Calculated properties

ScAlF6 [Fm-3m] by DFT-HSE06 -> calculated least direct gap 9.22 eV
SmBiO4 [C2/c] by DFT-HSE06 (remark: 4f levels left out) -> calculated least direct gap 2.33 eV
Ca3LaP3 [R3c] by DFT-HSE06 -> calculated least direct gap 1.85 eV, calculated band gap with spin-orbit coupling 1.26 eV
LaP7 [P21/c] by DFT-HSE06 -> calculated least direct gap 1.56 eV, density 3.64 g/cm³; vs measured: density = 3.67 g/cm³ (single crystal, X-ray diffraction)